Calculated properties

* La5PdSe4 [No. 87]: DFT (r2SCAN) bulk modulus 69 GPa
* YPt2Ge [Pnma], (110) surface: r2SCAN+rVV10 E_surf 1.55 J m-2
* BCuHg2S4 [No. 31]: hybrid DFT (HSE06) theoretical energy gap 1.47 eV
* Ge5Te6 [No. 12]: DFT (r2SCAN) atomic volume 28.0 Å^3/atom
* Mg2Pd5Y [No. 139]: DFT (r2SCAN) magnetic moment per atom 0.00 Bohr magnetons per atom
* ZrCoAs [Pnma]: DFT (r2SCAN) (remark: the magnetic order is undecided) largest atomic magnetic moment 0.47 μ_B, saturation magnetic polarisation Js 0.00 T, unsigned degree of spin polarisation at EF 0.00 %, magnetic energy difference ΔE = E_other − EFM (lowest-energy other order) -2 meV per magnetic atom
* Ag4Hg3Sn2Se9 [Cm], carriers: holes: HSE06 with spin-orbit coupling where it matters, at 300 K m*_DOS,h (HSE06) 0.80 mₑ
* anorpiment (As2S3): hybrid DFT (HSE06) theoretical min. direct gap 2.89 eV; vs expt.: As2S3 (phase not stated): smallest direct gap 2.9 eV (single crystal, optical absorption and reflectivity)
* Ag16AlF56Ga7Mg8 [No. 12]: DFT (r2SCAN) atomic volume 12.8 Å^3/atom
* CuInNi2 (110) [No. 139], spin polarization neglected: DFT (r2SCAN) E_surf 1.69 J m-2
* AlOsSc2 [No. 123]: RPA on RPBE's orbitals, for r2SCAN+rVV10's lowest face γ_RPA 1.57 J m-2
* AgMgCl3 [R-3]: an optimally tuned hybrid (PBE-based, with a spin-orbit correction) theoretical energy difference ΔEg between the smallest direct and fundamental band gaps using the optimally tuned (OT) hybrid 0.12 eV
* HoSb [Fm-3m]: DFT (r2SCAN) formation energy of the most stable exchange antisite pair 7.40 eV
* CsLa3O5 [No. 62]: hybrid DFT (HSE06) formation energy -3.08 eV atom⁻¹
* HfTe2 (0001) [No. 164]: vdW-DF3-opt2 work function φ 4.98 eV
* SbSe3Y [No. 11]: HSE06+D3 theoretical min. direct gap 1.65 eV, theoretical fundamental gap including spin–orbit effects 1.18 eV, theoretical density 5.57 g/cc, E_compound − E_competing phases 55 meV/atom